First-principles data

## ZrTaSi in Fmmm, orthorhombic
optB86b-vdW results
density of states within about 0.2 eV of the Fermi energy: 0.552 states/eV per atom
relative energy E_rel (reference: P4/nmm structure): 41.02 meV per atom

## Sc4La in I4/m, tetragonal
r2SCAN results
density of states within about 0.2 eV of the Fermi energy: 1.668 states/eV per atom
free-carrier plasma energy averaged over all directions: 2.964 eV
directionally averaged resistivity–mean free path product: 13.50 10⁻¹⁶ Ω m²
(ρλ)_ab: 14.80 10⁻¹⁶ Ω m²

## Nb5C2N3 in P-6m2, hexagonal
r2SCAN results
density of states within about 0.2 eV of the Fermi energy: 0.424 states/eV per atom

## Zr4PdAg in Cmmm, orthorhombic, cell parameters taken from Zr4PdCu
r2SCAN+SOC results
density of states within about 0.2 eV of the Fermi energy: 0.530 states/eV per atom